Computed values

crystal; space group; method; result
Ag2NiSi; P63/mmc; DFT (PBEsol); computed energy gap 0.00 eV
VInBiF6; P3; DFT (PBEsol); frequency of the lowest Γ-point optical mode (negative values denote imaginary frequencies) 64.59 1/cm
ordered Na0.5K1.5S; P-4m2; DD-RSH-CAM; computed direct band gap 4.525 eV
Sn3C; R-3m; AM05; ρλ along the c-axis 11.11 10⁻¹⁶ Ω m²